Simulation summary

Formula; Symmetry; Method; Position of the hole polaron level relative to the valence band edge [eV]; Stabilisation energy of the self-trapped hole relative to the delocalised hole [eV]
Sr2Ga2O5; Pbca; r2SCAN+rVV10; 2.00; 0.808
Ca5Ga6O14; Cmc2_1; DFT (r2SCAN); 2.52; 1.086
HRb3Se2; P2_1/c; r2SCAN+rVV10; 0.80; 0.327
CuErO8W2; P-1; DFT (r2SCAN); 0.63; 0.24
Ga4O9Sr3; P-1; DFT (r2SCAN); 2.33; 1.07
S4SnSr2; Ama2; DFT (r2SCAN); 1.06; 0.29
KO3P; Pnma; DFT (r2SCAN); 2.63; 1.068
norsethite BaC2MgO6; R-3c; r2SCAN+rVV10; 2.04; 0.82
AsCaS3; C2/m; r2SCAN+rVV10; 0.67; 0.23
CsS3Sn; P-1; r2SCAN+rVV10; 1.03; 0.436
MgSbF5; P21/c; r2SCAN+rVV10; 3.51; 1.438
ilmenite-type MgGeO3; R-3; DFT (r2SCAN); 2.16; 0.81